First-principles data

wurtzite GaN (P63mc), Li on Ga's site next to Sn on Ga's site, charge -1, Cs symmetry, local vibrational mode: the 9th highest of 9, in a phonon gap
functional: r²SCAN
share of the mode's kinetic energy (on the defect's Li): 0.38
share of the mode's kinetic energy (on an N 2.03 Å from the defect's Li): 0.20
share of the mode's kinetic energy (on an N 2.04 Å from the defect's Li): 0.09
share of the mode's kinetic energy (on a nearby Ga, the higher in share of 2 such): 0.07
share of the mode's kinetic energy (on a nearby Ga, the lower in share of 2 such): 0.07
share of the mode's kinetic energy (on a nearby Sn): 0.03

ordered Hf0.5Zr0.5O2 (Pc), pair made of W at the Hf position and La at the Zr position (W_Hf–La_Zr), polar orthorhombic phase, Hf and Zr in alternate (001) planes, charge -2, spin 3/2, about C1 symmetry, nucleus: Zr with 7 O at 2.05 to 2.25 Å, 3.38 Å from the atom with the most spin
functional: HSE
remark: hardly checked against measurements for such a metal; the isotropic part is numerically unsure by about 3 MHz; the isotropic part lacks core polarization
isotropic ⁹¹Zr hyperfine coupling a: -5.22 MHz

(Ca, Ti)-codoped w-AlN with Ca on 16.7% and Ti on 16.7% of cation sites, ε = -1% (biaxial), (0001) film, Al32Ca8Ti8N48 SQS supercell, collective wurtzite-to-wurtzite inversion via the layered-hexagonal geometry
functional: HSE06 on r2SCAN+rVV10 geometries
remark: not checked against measurements
switching barrier: 405.3 meV per formula unit

diamond cubic Si (Fd-3m), pair made of an interstitial Co atom and a substitutional Zn impurity (Co_i–Zn_Si), charge 0, spin 1/2, about Cs symmetry, nucleus: Si with 3 Si at 2.33 to 2.35 Å, 1 Co at 2.59 Å and 1 Zn at 2.60 Å, 2.59 Å from the atom with the most spin
functional: r2SCAN on HSE06 geometries
remark: the ground state is unsure; may be spin-contaminated; the isotropic part lacks core polarization
isotropic ²⁹Si hyperfine coupling a: 41.7 MHz
axial ²⁹Si hyperfine coupling b (A∥ = a + 2b): 21.6 MHz

hydroxylated (101) face of α-cristobalite (SiO2) bearing 4.9 Q³ silanols per nm², etch step (*O)SnF3 + H2O(g) → *OH + SnF3(OH)(g) (H2O breaking the last Sn-O back bond; once the site has reacted with 2 HF; Sn in place of the reacting Si atom; the site also has a dative bond to *OH), in-plane cell area of 1.63 nm²
functional: RPBE//r2SCAN+rVV10
remark: not checked against measurements; a better way to the gas may need less; other bonds change too
desorption energy of the gaseous product: 0.65 eV

hexagonal NTa (P-62m), interstitial Au atom (Au_i)
functional: optB86b-vdW on r2SCAN geometries
remark: not checked against measurements; may not be converged with the cell's size; it pushes an atom of N off its site
solution energy (against bulk Au): 9.19 eV

amorphous Ga-Zn oxide (Ga:Zn = 5:1), O atom (neighbours Ga at 1.81 Å (which has 4 O), Ga at 1.85 Å (4 O), Zn at 1.99 Å (4 O)), defect-free, quenched sample 2, 1 eV broadening, energy scale calibrated to ZnO's measured peak
functional: r2SCAN with half a core hole
remark: not checked against measurements; a learned potential made the glass
peak cross-section of the O K-edge absorption (1st of 4 peaks): 0.90 Mb
peak cross-section of the O K-edge absorption (2nd of 4 peaks): 1.13 Mb
peak cross-section of the O K-edge absorption (3rd of 4 peaks): 1.07 Mb
peak cross-section of the O K-edge absorption (4th of 4 peaks): 0.63 Mb

cubic Nb (Im-3m), diffusion of Nb-site Mg via Nb vacancies, path: the lowest for long-range travel
functional: GGA-PBEsol
migration barrier: 0.61 eV